Calculated properties

Compound; System; Functional; Remark; Result
otherwise clean Si(001)-2×1; "reaction AlCl2* → AlCl* + Cl* (decomposition of an adsorbed fragment; the group's Cl moves to a surface Si atom that is three or more bonds from its site) at neighbouring atoms of two dimers in one row (Si-AlCl2 and Si-Cl), simulation box cross-sectional area: 2.36 nm2"; r2SCAN+rVV10; "its k-points omit Γ, so the gap may be too wide; the surface rearranged as it relaxed"; "computed E_LUMO − E_HOMO of the thin slab before the step (surface states counted) 0.57 eV; computed transition-state bandgap of the thin slab with surface states included 0.65 eV; computed post-reaction bandgap of the thin slab with surface states included and the products still adsorbed 0.66 eV"
amorphous SiO2 carrying 2.1 O-bound trimethylsilyl groups and 2.1 OH on each square nanometer; etch step (*O)3Si(OSi(CH3)3) + HCl(g) → (*O)3SiCl + Si(CH3)3(OH)(g) (HCl replacing OSi(CH3)3), at the Si atom initially coordinated to four O atoms at 1.59, 1.61, 1.65 and 1.65 Å, breaking the 1.59 Å bond, 1.45 nm² supercell; HSE06-D3(BJ)//r2SCAN+rVV10; "one patch of a glass that a learned potential made; one site of one small amorphous model"; "computed thin-slab energy gap before the reaction step, taking surface states into account 6.50 eV; highest occupied level of the slab relative to the vacuum level before reaction -7.68 eV; LUMO level of the slab before the etch step (E_vac = 0) -1.18 eV; computed thin-slab band gap including surface states after the reaction step and removal of any gaseous product 6.55 eV; vacuum-aligned highest occupied level of the product slab, free of gaseous products -7.86 eV; slab LUMO energy vs. vacuum after reaction, with any gas-phase product removed -1.31 eV"
Si0.5Ge0.5(100)-p(2×2) buckled-dimer surface, no adsorbates; "etch step (*Ge)(*GeBr)(*Si)SiBr → (*Ge)(*Si)SiBr2 + *Ge (Br moving from its neighbour; once the site has reacted with 1 Br2), simulation box with 1.22 nm² in-plane area"; HSE06-D3(BJ)//r2SCAN+rVV10; "its k-points omit Γ, so the gap may be too wide; one random arrangement of the alloy"; "computed thin-slab energy gap before the reaction step, taking surface states into account 1.04 eV; highest occupied level of the slab relative to the vacuum level before reaction -5.82 eV; LUMO level of the slab before the etch step (E_vac = 0) -4.77 eV"
hydroxylated α-Al2O3(0001), with 15.3 bridging OH per nm²; "reaction O-InMe2* + H2O → O-InMe(OH)* + CH4 (co-reactant's ligand exchange; following O-H* + InMe3 → O-InMe2* + CH4; the grafted In is bonded to one O and one OH of the surface), simulation box cross-sectional area: 1.37 nm2"; HSE06-D3(BJ)//r2SCAN+rVV10; -; "computed E_LUMO − E_HOMO of the thin slab before the step (surface states counted) 5.20 eV; highest occupied level of the slab relative to the vacuum level before the reaction -6.16 eV; vacuum-aligned lowest empty level of the slab before the surface reaction -0.96 eV; computed transition-state bandgap of the thin slab with surface states included 5.00 eV; computed thin-slab band gap including surface states after the reaction and removal of any gaseous product 5.14 eV; E_HOMO (slab, vs. vacuum, after reaction, any gas product removed) -6.16 eV"
β-Si3N4(0001) slab with 6.0 NH2 and 6.0 NH surface sites per nm²; "reaction N-H* + N-Ta(NH2)4* → (N)2Ta(NH2)3* + NH3 (condensation; following N-H* + TaCl5 → N-TaCl4* + HCl and then N-TaCl4* + NH3 → N-TaCl3(NH2)* + HCl and then N-TaCl3(NH2)* + NH3 → N-TaCl2(NH2)2* + HCl and then N-TaCl2(NH2)2* + NH3 → N-TaCl(NH2)3* + HCl and then N-TaCl(NH2)3* + NH3 → N-Ta(NH2)4* + HCl; the grafted Ta is bonded to one NH of the surface), simulation box cross-sectional area: 1.50 nm2"; HSE06-D3(BJ)//r2SCAN+rVV10; may be largely strain; "computed thin-slab band gap including surface states after the reaction and removal of any gaseous product 4.21 eV; E_HOMO (slab, vs. vacuum, after reaction, any gas product removed) -5.10 eV; E_LUMO of the reacted slab vs. vacuum (any gas-phase product removed) -0.89 eV"
H-Ge(110) surface with each top Ge atom singly terminated; etch step (*Ge)(*GeH)2GeH + HCl(g) → (*GeH)2GeHCl + *GeH (HCl breaking the Ge-Ge back bond), simulation box with 1.36 nm² in-plane area; HSE06-D3(BJ)//r2SCAN+rVV10; its k-points omit Γ, so the gap may be too wide; "computed thin-slab energy gap before the reaction step, taking surface states into account 2.47 eV; highest occupied level of the slab relative to the vacuum level before reaction -5.15 eV; LUMO level of the slab before the etch step (E_vac = 0) -2.68 eV; computed transition-state bandgap of the thin slab with surface states 1.58 eV; computed bandgap of the thin slab with surface states in the adsorbed-product configuration 2.48 eV"
wurtzite-type ZnO(0001) with a hydroxyl coverage of 5.6 bridging OH per nm²; "reaction O-ZnCl* + H2O → O-Zn(OH)* + HCl (co-reactant's ligand exchange; following O-H* + ZnCl2 → O-ZnCl* + HCl; the grafted Zn is bonded to one O and one OH of the surface), simulation box cross-sectional area: 1.08 nm2"; HSE06-D3(BJ)//r2SCAN+rVV10; "other bonds change too; the polar slab has an unscreened field; the reference surface relaxed to a lower form; the surface rearranged as it relaxed"; "computed thin-slab band gap including surface states after the reaction and removal of any gaseous product 2.81 eV; E_HOMO (slab, vs. vacuum, after reaction, any gas product removed) -6.17 eV; E_LUMO of the reacted slab vs. vacuum (any gas-phase product removed) -3.36 eV"